[DFT (LDA)] Zn3Ga2Ge3N8 in Cmm2: D(E) averaged from about 0.4 eV below to about 0.4 eV above EF = 0.041 states/eV per atom
[HISS] AgCu4 in C2/m, Co_Cu, 1 in 24: D(E) averaged from about 0.4 eV below to about 0.4 eV above EF = 0.199 states/eV per atom, spin polarization P close to the Fermi level = -1.07 %, cell spin magnetic moment = 1.968 μB, maximum site-projected spin moment = 1.984 μB
[SCAN+rVV10] CaPtPdGa2 in I-4m2, V_Pd^×, 25-atom cell: D(E) averaged from about 0.4 eV below to about 0.4 eV above EF = 0.407 states/eV per atom
[r²SCAN+rVV10] Ba2CuSi3 in Fmmm: D(E) averaged from about 0.4 eV below to about 0.4 eV above EF = 0.322 states/eV per atom
[DFT-r2SCAN] Au6Cu2Ga in C2/m, Au_Cu^×, 36-atom cell: D(E) averaged from about 0.4 eV below to about 0.4 eV above EF = 0.280 states/eV per atom
[DFT-HSE06] BaMgPt2Zn in I-4m2, V_Mg^×, 25-atom cell: D(E) averaged from about 0.4 eV below to about 0.4 eV above EF = 0.265 states/eV per atom
[optB86b-vdW] TiTa6W5 in Immm, Ti_W^× (site 1 of 3), 24-atom cell: D(E) averaged from about 0.4 eV below to about 0.4 eV above EF = 0.991 states/eV per atom
[DFT-HSE06] MgHf4S8 in C2/m, neutral Hf vacancy (site 1 of 2), 26-atom cell: D(E) averaged from about 0.4 eV below to about 0.4 eV above EF = 0.000 states/eV per atom
[mBEEF] ordered Si0.5Sn0.5 in Fmmm: D(E) averaged from about 0.4 eV below to about 0.4 eV above EF = 0.083 states/eV per atom
[DFT-r2SCAN] V7Co in Im-3m, Zr substituting for V (next to 8 V), 1 in 28: D(E) averaged from about 0.4 eV below to about 0.4 eV above EF = 1.252 states/eV per atom
[DFT-PBEsol] Zr6NO in P-31c: D(E) averaged from about 0.4 eV below to about 0.4 eV above EF = 0.712 states/eV per atom
[DFT-PBEsol] V5S8 in C2/m, Ni substituting for V (site 1 of 3), 1 in 10: D(E) averaged from about 0.4 eV below to about 0.4 eV above EF = 0.726 states/eV per atom, spin polarization P close to the Fermi level = 11.39 %, cell spin magnetic moment = 3.962 μB, maximum site-projected spin moment = 1.276 μB